DFT results

MgMnO2(OH)2 (Fdd2) / r2SCAN / mean atomic volume 8 Å3/atom
BiHf$_3$N (Pm$\bar{3}$m) / PBE / mean atomic volume 19 Å3/atom